crystal; space group; method; N(E) within ~0.4 eV of EF [states/eV per atom]
Rh3Te2; Cmcm; revPBE; 0.632